At the PET-MAD-S 1.6 (machine-learned potential) level, VTi5C6 (C2/m) shows a shear modulus (Hill average) of 172.3 GPa, a Young's modulus (Hill average) of 419.3 GPa, a Poisson's ratio (Hill average) of 0.217, a longitudinal speed of sound in a polycrystal of 9.765 km/s, a transverse speed of sound in a polycrystal of 5.872 km/s and an elastic Debye temperature of 896.4 K.

At the r2SCAN+D3(BJ) level, Ag2PF8 (C2/m) shows a formation energy of -2.1 eV per atom.

According to r2SCAN, Ga4InAs2Sb3 (Imm2) (remark: doubtful: the gap is so narrow that the bands may be crossed or inverted) has a calculated smallest direct gap of 0.091 eV.

According to BEEF-vdW, CsCuSe (P63/mmc) (on the lattice of TlCuSe) has a shear modulus (Hill average) of 29.88 GPa, a Young's modulus (Hill average) of 76.83 GPa, an elastic constant C11 of 104.2 GPa, an elastic constant C12 of 43.64 GPa and an elastic constant C13 of 41.09 GPa.

According to HSE06, Mn2Co3NiAu2N (Fmm2) (-2.25% biaxial strain in the (001) plane) has a magnetic moment of 1.6 μB per atom.

According to PBEsol, In7P3As3Sb (Imm2) (remark: without LO-TO splitting) has a highest zone-center phonon of 306 cm⁻¹.

According to PBEsol, MnAl6Ga2 (P-62m) has a bulk modulus of 92 GPa.

According to PBEsol+U, LuLa3O (Pm-3m) has a density of states within about 0.4 eV of the Fermi level of 0.910 states/eV per atom.